DFT results

[r²SCAN, with independent particles] CaPd3O4 (Pm-3n): film's extinction coefficient k at 193 nm = 1.34, film's refractive index n at 193 nm = 1.85
[r²SCAN+rVV10, with independent particles] ordered MgHfTe2I0.5Br1.5 (P3m1): film's extinction coefficient k at 193 nm = 1.28, film's refractive index n at 193 nm = 2.27
[r²SCAN+rVV10 with the gap of HSE06, with independent particles] Ba2OSe (Pnma): film's extinction coefficient k at 193 nm = 1.22, film's refractive index n at 193 nm = 2.18
[r²SCAN+rVV10 with the gap of HSE06, with independent particles] Ba2OI2 (Ibam): film's extinction coefficient k at 193 nm = 0.66, film's refractive index n at 193 nm = 2.74
[r²SCAN with the gap of HSE06, with independent particles] BaCa4Ge2N6 (C2/m): film's extinction coefficient k at 193 nm = 1.25, film's refractive index n at 193 nm = 2.29
[r²SCAN with the gap of HSE06, with independent particles] LuBiCl6 (C2): film's extinction coefficient k at 193 nm = 1.11, film's refractive index n at 193 nm = 2.16
[r²SCAN+rVV10, with independent particles] HfSn4Ta3S8 (P63/mmc): film's extinction coefficient k at 193 nm = 2.10, film's refractive index n at 193 nm = 1.88, thickness for an optical density of 3 at 193 nm = 51 nm
[r²SCAN, with independent particles] TiZn2Sn (P4/mmm): film's extinction coefficient k at 193 nm = 2.84, film's refractive index n at 193 nm = 0.90, thickness for an optical density of 3 at 193 nm = 39 nm
[r²SCAN with the gap of HSE06, with independent particles] Ba3Ta6Si4O26 (P-62m): film's extinction coefficient k at 193 nm = 0.84, film's refractive index n at 193 nm = 2.34
[r²SCAN with the gap of HSE06, with independent particles] BaHfS3 (R-3): film's extinction coefficient k at 193 nm = 1.29, film's refractive index n at 193 nm = 2.56
[r²SCAN+rVV10, with independent particles] La3AlO (Pm-3m): film's extinction coefficient k at 193 nm = 1.72, film's refractive index n at 193 nm = 0.98, thickness for an optical density of 3 at 193 nm = 66 nm
[r²SCAN with the gap of HSE06, with independent particles] BaLa2S2F4 (I4/mmm): film's extinction coefficient k at 193 nm = 0.88, film's refractive index n at 193 nm = 2.41